- monoclinic Mo2WNbS8 (Cm), at 6 GPa: r²SCAN (remark: doubtful) DOS near E_F (about ±0.4 eV) 0.223 states/eV per atom